formula, symmetry, case, theory, T_C^MFA (disordered spins) [K]
full-Heusler MnCo2Ge, -, transition: Curie, "PBE disordered spins, mean field", 1042
Li4CoFe3O8, P1, transition: Curie, r2SCAN disordered spins, 1287
RuMnAs, "P-62m, #189", transition: Curie, r2SCAN disordered spins, 884
Be2PtMn, "Fm-3m, #225", transition: Curie, "PBE disordered spins, mean field", 580
Mn2GeTcO6, R3, transition: Curie, "r2SCAN disordered spins, mean field", 455
ordered MnGe0.5Si0.5Te3, "R3, #146", transition: Curie, "PBE disordered spins, mean field", 327
HfMnP, Pnma, transition: Curie, "PBE disordered spins, mean field", 975
MnLaO3, "R-3c, #167", transition: Curie, r2SCAN disordered spins, 1142
Mn2CuSe4, "Fd-3m, #227", transition: Curie, "PBE disordered spins, mean field", 300
Ba3Fe4MoO12, C2, transition: Curie, "r2SCAN disordered spins, mean field", 1727
half-Heusler PdMnSb, "F-43m, #216", transition: Curie, "PBE disordered spins, mean field", 1102
ScCrIrO6, P-31c, transition: Curie, "r2SCAN disordered spins, mean field", 891